Computed values

Q: What does PET-MAD-S 1.6 (machine-learned potential) give for a (110) slab of Zr4ScN5 in I4/m (film thickness 10.1 Å)?
A: The surface energy per unit area is 2.40 J/m2.

Q: What does MACE-MPA-0 (machine-learned potential) give for a (10-10) slab of Sn6Cu4AuCo in P-3m1 (film thickness 10.6 Å)?
A: The surface energy per unit area is 0.66 J/m2.

Q: What does PBEsol+D3(BJ) give for a (110) slab of HgBeS2 in I-42d (film thickness 7.7 Å) (remark: doubtful: it includes the strain energy of another functional's geometry)?
A: The surface energy per unit area is 0.71 J/m2.

Task: estimate the PBEsol result for a (10-10) slab of Ir2Mg in P63/mmc (film thickness 4.5 Å).
Answer: surface energy per unit area 2.06 J/m2

Task: estimate the r2SCAN result for a (101) slab of In4AuNi in P4/mmm (film thickness 3.7 Å).
Answer: surface energy per unit area 0.74 J/m2

Q: What does WC give for a (100) slab of AgLuTe2 in P-421m (film thickness 6.9 Å) (remark: doubtful: it includes the strain energy of another functional's geometry)?
A: The surface energy per unit area is 0.45 J/m2.

Task: estimate the PET-OMat-S (machine-learned potential) result for a (001) slab of Ti2Se in C2/m (film thickness 9.1 Å).
Answer: surface energy per unit area 0.53 J/m2

Q: What does r2SCAN give for a (100) slab of CoFe7 in I4/mmm (film thickness 7.9 Å)?
A: The surface energy per unit area is 2.57 J/m2.

Q: What does PET-MAD-S 1.6 (machine-learned potential) give for a (10-10) slab of YPo in Fm-3m (film thickness 5.1 Å)?
A: The surface energy per unit area is 0.37 J/m2.

Task: estimate the WC result for a (001) slab of YMgGe in I4/mmm (film thickness 15.1 Å) (remark: doubtful: it includes the strain energy of another functional's geometry).
Answer: surface energy per unit area 0.98 J/m2

Task: estimate the r2SCAN+D3(BJ) result for a (100) slab of Ga2BAs3 in I-4m2 (film thickness 3.8 Å).
Answer: surface energy per unit area 0.72 J/m2

Task: estimate the CHGNet 0.3.0 (machine-learned potential) result for the (001) surface of CuCo2As2O8 in P-1 (18.7 Å film).
Answer: surface energy per unit area 0.20 J/m2

Q: What does r2SCAN+SOC give for a (001) slab of Pt3La3P2 in Cmcm (film thickness 7.7 Å) (remark: doubtful: it includes the strain energy of another functional's geometry)?
A: The surface energy per unit area is 1.19 J/m2.

Q: What does r2SCAN give for a (010) slab of BiMnCuSe3 in P21/m (film thickness 7.9 Å) (remark: not the ground state)?
A: The surface energy per unit area is 0.21 J/m2.

Q: What does vdW-DF3-opt2 give for a (100) slab of Pd2LaMg2 in I4/mmm (film thickness 10.3 Å) (remark: doubtful: it includes the strain energy of another functional's geometry)?
A: The surface energy per unit area is 1.12 J/m2.

Q: What does rMS-RPBEl give for a (110) slab of IrFeTi2 in Fm-3m (film thickness 8.5 Å) (remark: doubtful: it includes the strain energy of another functional's geometry)?
A: The surface energy per unit area is 2.26 J/m2.

Task: estimate the HSE06 result for a (010) slab of Al2GaPdRh2Hf3 in Amm2 (film thickness 6.2 Å) (remark: doubtful: it includes the strain energy of another functional's geometry).
Answer: surface energy per unit area 2.38 J/m2

Q: What does r2SCAN give for a (100) slab of Ni7Pd3 in C2/m (film thickness 12.7 Å)?
A: The surface energy per unit area is 2.01 J/m2.

Q: What does PET-OMat-S (machine-learned potential) give for a (0001) slab of Rh9TaPu2 in P-3m1 (film thickness 13.6 Å)?
A: The surface energy per unit area is 1.58 J/m2.

Q: What does LDA (VWN) give for a (101) slab of Rb2PoCl6 in I4/m (film thickness 17.9 Å) (remark: doubtful: it includes the strain energy of another functional's geometry)?
A: The surface energy per unit area is 0.06 J/m2.

Q: What does PBEsol give for a (110) slab of In3CuAu2Y2Ca in Amm2 (film thickness 3.6 Å)?
A: The surface energy per unit area is 1.15 J/m2.

Task: estimate the LDA result for a (010) slab of AlTi in Pmma (film thickness 17.4 Å) (remark: doubtful: it includes the strain energy of another functional's geometry).
Answer: surface energy per unit area 1.79 J/m2

Task: estimate the PET-OMat-S (machine-learned potential) result for a (11-20) slab of CuNiTa in P-6m2 (film thickness 10.3 Å).
Answer: surface energy per unit area 2.23 J/m2

Q: What does HSE12s give for a (010) slab of ordered Hg0.6Zn0.4Te in Imm2 (film thickness 11.2 Å) (remark: doubtful: it includes the strain energy of another functional's geometry)?
A: The surface energy per unit area is 0.16 J/m2.